First-principles data

crystal	system	theory	remark	result
BF3 adsorbed on the Pt(111) surface	-	RPBE//rev-vdW-DF2	the same calculation in rev-vdW-DF2 missed its lab check	E_ads (negative if bound) 0.11 eV; E_f [HF(g)/BH3(g)/H2(g) reference] -3.69 eV
AlEt3 adsorbed on GaN(0001), with OH on three in four of the top Ga atoms and H2O on the rest	coverage 0.95 per nm², intact	HSE06-D3//r²SCAN+rVV10	not checked against measurements; the slab has an unscreened polarization field; counts from the monomer, though the vapour can be largely dimers; the surface is metastable, as it has a lower form; at best metastable, as a reacted form is lower in r2SCAN+rVV10	adsorption energy E_ads (negative = exothermic) -1.29 eV
SiMe3Cl adsorbed on fluorinated α-Al2O3(0001), with 5.1 terminal F and 5.1 bridging F per nm²	coverage 0.73 per nm², intact	rev-vdW-DF2//r²SCAN+rVV10	not checked against measurements	adsorption energy E_ads (negative = exothermic) -0.71 eV
Si3H8 on the Si-terminated (110) surface of Mo3Si precovered with 8.9 Cl/nm²	1.35 nm² cell	RPBE//rev-vdW-DF2	the same calculation in rev-vdW-DF2 missed its lab check on clean surfaces	E_ads (negative if bound) 0.18 eV
NF3 adsorbed on the hydroxylated (010) surface of β-Ga2O3 bearing 5.8 terminal OH/nm² and 5.8 bridging OH/nm²	coverage 0.73 per nm², intact	r²SCAN+rVV10	not checked against measurements; at best metastable, as a reacted form is lower in r2SCAN+rVV10	adsorption energy E_ads (negative = exothermic) -0.37 eV
amorphous Si3N4 with 4.3 F and 4.3 NH per nm², with adsorbed CO	coverage 0.86 per nm², intact	rev-vdW-DF2//r²SCAN+rVV10	not checked against measurements; one small patch, and a learned potential made the glass; the surface is metastable, as it has a lower form; at best metastable, as a reacted form is lower in r2SCAN+rVV10	adsorption energy E_ads (negative = exothermic) -0.23 eV
AlF3 adsorbed on Al-terminated D023-ZrAl3(110)	-	optB88-vdW//rev-vdW-DF2	the same calculation in rev-vdW-DF2 missed its lab check	E_ads (negative if bound) -2.31 eV; energy of formation from Al(s), HF(g) and H2(g) -6.37 eV
Zr(NEtMe)4 adsorbed on bare In0.5Ga0.5As(110)	coverage 0.51 per nm², intact	ωB97M-V//r²SCAN+rVV10	the same calculation in r2SCAN+rVV10 missed its lab check; the alloy is an ordered stand-in	adsorption energy E_ads (negative = exothermic) -2.24 eV
SiMe4 adsorbed on aminated monoclinic HfO2(001), with 3.8 bridging NH2 and 3.8 bridging OH per nm²	coverage 0.95 per nm², intact	r²SCAN+rVV10	not checked against measurements; the surface is metastable, as it has a lower form	adsorption energy E_ads (negative = exothermic) -0.50 eV
HBr adsorbed on a bare GaSb(110) slab	coverage 0.63 per nm², intact	r²SCAN+rVV10	this method missed its lab check; at best metastable, as a reacted form is lower in r2SCAN+rVV10	adsorption energy E_ads (negative = exothermic) -0.35 eV
Ni(acac)2 adsorbed on Ni/Si-terminated NiSi(111) precovered with 5.2 Cl per nm²	1.54 nm² cell, acac: acetylacetonate	r²SCAN+rVV10//rev-vdW-DF2	the same calculation in rev-vdW-DF2 missed its lab check on clean surfaces; the layer rearranges into a higher form than its reference, and a lower one may exist; the search may have missed a lower arrangement of the layer	E_ads (negative if bound) -1.59 eV; adsorption energy penalty vs. the clean surface (positive = weaker binding) 1.27 eV
Ru(chd)(CO)3 adsorbed on Al-terminated RuAl(100) precovered with 6.2 CH3 per nm²	1.61 nm² cell, chd: 1,3-cyclohexadiene	optB88-vdW//rev-vdW-DF2	the same calculation in rev-vdW-DF2 missed its lab check on clean surfaces	E_ads (negative if bound) -0.89 eV; adsorption energy penalty vs. the clean surface (positive = weaker binding) 0.52 eV
N2 adsorbed on Ir(111) precovered with 2.9 CH2CHCH2 per nm²	1.03 nm² cell	RPBE//rev-vdW-DF2	the same calculation in rev-vdW-DF2 missed its lab check on clean surfaces	E_ads (negative if bound) 0.23 eV; adsorption energy penalty vs. the clean surface (positive = weaker binding) 0.40 eV
CO2 adsorbed on Si(100)-(2×1) with one NH2 and one H per dimer, all NH2 on the same side of the row	coverage 0.85 per nm², intact	RPBE-D3//r²SCAN+rVV10	not checked against measurements; at best metastable, as a reacted form is lower in r2SCAN+rVV10	adsorption energy E_ads (negative = exothermic) -0.22 eV
H2 adsorbed on Si-terminated MnP-type RhSi(011) (axes b < a < c) precovered with 8.8 Cl per nm²	1.58 nm² cell	rev-vdW-DF2	this method missed its lab check on clean surfaces	E_ads (negative if bound) -0.14 eV
Al(N(CH3)2)Cl2 adspecies on the Al-terminated (100) surface of NiAl	-	r²SCAN+rVV10//rev-vdW-DF2	the same calculation in rev-vdW-DF2 missed its lab check	E_ads (negative if bound) -3.28 eV; formation energy relative to Al(s), CH4(g), NH3(g), HCl(g) and H2(g) -3.66 eV